When a neutral tin-on-germanium antisite defect (Sn_{Ge}) (site 8 of 8) in monoclinic Ge4 Si1 Sn1 (Cm, #8) (36-atom cell, μ_i = μ_i(pure element)) is calculated with DFT-PBEsol, the formation energy is 0.14 eV.
When monoclinic Al1 Cr1 Se3 (P2_1/m, #11) is calculated with revTPSS (remark: doubtful), the average electron effective mass is 1.44 m0.
We ran HSE12s on a nanosheet of Cl2 Co1 O8 and found that its calculated largest eigenvalue gap in the neighborhood of the Fermi level is 6.629 eV, its calculated E_LUMO − E_HOMO is 6.629 eV and its maximum spin magnetic moment on a single atom is 2.797 μB.
When a neutral vacant platinum site (Va_{Pt}) in tetragonal Pd1 Pt2 (I4/mmm, #139) (palladium-rich, 27 atoms/cell) is calculated with r2SCAN+SOC, the formation energy is 1.00 eV.
When a neutral silicon-on-hafnium antisite defect (Si_{Hf}) in orthorhombic Ge1 Hf1 O8 Si2 (Immm, #71) (48-atom cell, μ_i = μ_i(pure element)) is calculated with SevenNet-0 (machine-learned potential), the formation energy is 2.38 eV.
We ran DFT-PBEsol on a (101) slab of tetragonal Hf1 Ru3 Sc2 (P4/mmm, #123) (d_slab = 12.1 Å) and found that its density of states within about 0.2 eV of the Fermi energy is 0.715 states/eV per atom.
We ran DFT (LDA) on cubic ordered FeSi0.75Ge0.25 (Im-3m, #229) (remark: doubtful: it includes the strain energy of another functional's geometry) and found that its excess enthalpy over a mechanical mixture of Pm-3m FeSi and Pm-3m FeGe is 30.08 meV atom⁻¹.
When monoclinic La2 O6 Sc1 Y1 (P2_1/c, #14) is calculated with DFT-PBEsol, the heat of formation is -3.60 eV atom⁻¹.
When a neutral Ag interstitial in PdAg8 (I4/mmm) (27-atom cell) is calculated with HISS (remark: doubtful), the density of states within about 0.4 eV of the Fermi energy is 0.173 states/eV per atom.
We ran HSE03 on a (11-20) slab of rhombohedral Ni1 Pd2 Sc4 Zn1 (R-3m, #166) (d_slab = 11.5 Å) and found that its vacuum work function is 3.52 eV.
We ran PET-MAD-S 1.6 (machine-learned potential) on a neutral vacant titanium site (Va_{Ti}) in trigonal C1 Hf2 N2 Ti1 (P-3m1, #164) (24-atom cell, μ_i = μ_i(pure element)) and found that its formation energy is 3.59 eV.
We ran DFT (r2SCAN) on a (010) slab of orthorhombic Ba3 Ga2 Ge2 (Immm, #71) (d_slab = 5.0 Å) and found that its density of states within about 0.2 eV of the Fermi energy is 1.017 states/eV per atom.
When the (111) surface of PdIn2 (Fm-3m) (18.3 Å film) is calculated with DFT (r2SCAN), the surface energy γ is 0.83 J m-2.
When CuMnGaSe3 (P1) is calculated with N12, the calculated band gap is 0.00 eV.
When orthorhombic Ag2 Bi1 Mg2 Sb1 (Imma, #74) is calculated with MACE-MPA-0 (machine-learned potential), the B_0 is 49 GPa.
We ran DFT (r2SCAN) on a neutral vacant mercury site (Va_{Hg}) in tetragonal ordered HgS0.25Se0.25Te0.5 (I-42m, #121) (supercell size: 32 atoms) and found that its mean radial displacement of the defect's first coordination shell (positive outward) is -0.233 Å and its maximum host-atom displacement is 0.323 Å.